Task: estimate the r2SCAN+rVV10 result for orthorhombic Cs3Ge2Br4Cl3 (space group Imm2, No. 44).
Answer: volume per atom 34.0 Å³/atom

Task: estimate the r2SCAN result for rhombohedral Sc2SeS (space group R-3m, No. 166).
Answer: volume per atom 19.0 Å³/atom

Q: What does r2SCAN+rVV10 give for tetragonal barium magnesium arsenide (BaMg2As2) (space group I4/mmm, No. 139)?
A: The volume per atom is 25.5 Å³/atom.

Q: What does r2SCAN give for tetragonal Mg2AuGa intermetallic (space group P4/mmm, No. 123)?
A: The volume per atom is 18.0 Å³/atom.

Q: What does r2SCAN give for Y2NiCu4Ga3 (space group P-4m2)?
A: The volume per atom is 16.4 Å³/atom.

Q: What does r2SCAN give for orthorhombic VW6Cr intermetallic (space group Cmmm, No. 65)?
A: The volume per atom is 15.1 Å³/atom.

Q: What does r2SCAN give for tetragonal Sr2Pt3AuIn4 intermetallic (space group P-4m2, No. 115)?
A: The volume per atom is 23.9 Å³/atom.

Task: estimate the r2SCAN result for orthorhombic yttrium palladium silicide (Y2PdSi) (space group Amm2, No. 38).
Answer: volume per atom 22.5 Å³/atom

Q: What does r2SCAN+rVV10 give for monoclinic C16H12CuN4O4 (space group C2/c, No. 15)?
A: The volume per atom is 9.8 Å³/atom.

Task: estimate the r2SCAN result for Mg2Pt3Ge (space group R-3m).
Answer: volume per atom 16.6 Å³/atom

Q: What does r2SCAN give for triclinic V2Co2Ni5 intermetallic (space group P-1, No. 2)?
A: The volume per atom is 11.0 Å³/atom.

Q: What does r2SCAN give for hexagonal Sc3Al intermetallic (space group P63/mmc, No. 194)?
A: The volume per atom is 21.8 Å³/atom.

Task: estimate the r2SCAN result for orthorhombic TlIrTeO6 (space group Imma, No. 74).
Answer: volume per atom 14.2 Å³/atom

Q: What does r2SCAN+rVV10 give for orthorhombic silver platinum chloride (Ag3PtCl8) (space group C222, No. 21)?
A: The volume per atom is 24.0 Å³/atom.

Task: estimate the r2SCAN result for orthorhombic Ca3Ir intermetallic (space group Pnma, No. 62).
Answer: volume per atom 28.8 Å³/atom

Task: estimate the r2SCAN+rVV10 result for monoclinic thallium barium thorium sulfide (Tl2BaThS4) (space group P2/m, No. 10).
Answer: volume per atom 30.0 Å³/atom

Task: estimate the r2SCAN+rVV10 result for triclinic C9H13Cl3N2O (space group P-1, No. 2).
Answer: volume per atom 10.9 Å³/atom

Q: What does r2SCAN give for monoclinic scandium rhodium silicide (Sc2Rh3Si5) (space group C2/c, No. 15)?
A: The volume per atom is 15.4 Å³/atom.

Q: What does r2SCAN give for Na3BaSi3 (space group P63/m)?
A: The volume per atom is 28.9 Å³/atom.

Q: What does r2SCAN+rVV10 give for monoclinic NpHI2 (space group Cm, No. 8)?
A: The volume per atom is 28.1 Å³/atom.

Q: What does r2SCAN give for La2Sc2CSb2 (space group I4/mmm)?
A: The volume per atom is 24.9 Å³/atom.

Q: What does r2SCAN+U give for CoSi(BO3)2 (space group R-3)?
A: The volume per atom is 8.2 Å³/atom.

Q: What does r2SCAN give for monoclinic Pt8SiB2 (space group C2/m, No. 12)?
A: The volume per atom is 14.2 Å³/atom.

Q: What does r2SCAN+rVV10 give for SrCa2Te3 (space group Immm)?
A: The volume per atom is 33.7 Å³/atom.